Crystal, Space group, System, Functional, Result
Ru5NiGe3Si3, Imm2, +1.6% uniaxial strain along [010], r2SCAN, DOS near E_F (about ±0.4 eV) 0.396 states/eV per atom; elastic strain energy 1.760 meV/atom; σ_uniaxial (tensile > 0) 2.685 GPa
AlP2N3, #12, "+1% biaxial strain in (001), no Poisson relaxation", vdW-DF-C09, DOS near E_F (about ±0.4 eV) 0.153 states/eV per atom
CrZrCN, Cm, -, PBE, DOS near E_F (about ±0.4 eV) 0.194 states/eV per atom; maximum site-projected spin moment 2.140 Bohr magnetons
GeSi6C6Sn, #160, -, r2SCAN, DOS near E_F (about ±0.4 eV) 0.117 states/eV per atom
MoGeSi, #11, "uniaxial strain ∥ [100]: +3%, transverse dimensions constant", PBE, DOS near E_F (about ±0.4 eV) 0.153 states/eV per atom; elastic strain energy 12.23 meV/atom; σ_uniaxial (tensile > 0) 8.434 GPa
TaNb5N6, #156, -, SCAN, DOS near E_F (about ±0.4 eV) 0.286 states/eV per atom
Nb8CN7, #12, +0.5% axial strain in the [100] direction, optB88-vdW, DOS near E_F (about ±0.4 eV) 0.285 states/eV per atom
Ta3NbC4, #69, -, AM05, DOS near E_F (about ±0.4 eV) 0.319 states/eV per atom